Calculated properties

| formula | space group | system | functional | remark | volume [Å³/atom] |
|---|---|---|---|---|---|
| monoclinic PtInF6 | C2/m, #12 | - | rVV10 | - | 15 |
| cubic AgAl7 | Fm-3m, #225 | - | DFT (PBEsol) | - | 16 |
| rhombohedral Sc4Au3In | R-3m, #166 | +2% biaxial strain in the (10-10) plane | DFT (PBEsol) | - | 20 |
| monoclinic Sb2AsSe | C2/m, #12 | - | HSE12 | - | 25 |
| hexagonal Ta3V2CN4 | P-6m2, #187 | - | PET-OMat-S (machine-learned potential) | - | 10 |
| cubic Pb3P4 | P-43m, #215 | - | DFT-LDA | - | 24 |
| monoclinic Cu5Ge | P2/m, #10 | - | HSE06 hybrid DFT | - | 12 |
| tetragonal Sm2ZnIn | P4/mmm, #123 | - | HSE06 hybrid DFT | doubtful: the cells may be in different spin or electronic states, so their differences needn't come from the stated change | 30 |